{"formula": "N occupying the oxygen site in a-InGaZnO₄ cooled from the melt at 3 K/ps", "case": "O site with bonds of 1.85 Å to Ga, 1.96 Å to Zn, and 2.16 and 2.38 Å to In before substitution", "xc": "DFT-HSE06", "remark": "a learned potential made the glass; not checked against measurements, and a related check on crystals missed; a single hole may be bound too weakly; one site in one model", "effective electron correlation energy (U) [eV]": -0.87}